DFT (PBEsol) predicts that Bi₃Sb [R3m, No. 160] (+1.5% biaxial strain in the (0001) plane, other dimensions held) (remark: without LO-TO splitting) has a highest zone-center phonon of 125 cm-1.
DFT (PBEsol) predicts that InSe [P63/mmc] has a density of states within about 0.2 eV of the Fermi level of 0.341 states/eV per atom.